[rVV10] SbSe3Si in #148, isolated sheet, 1L: theoretical direct band gap = 1.511 eV
[DFT-r2SCAN] CuIn4 in #125 (remark: doubtful): density of states within about 0.2 eV of the Fermi energy = 0.425 states/eV per atom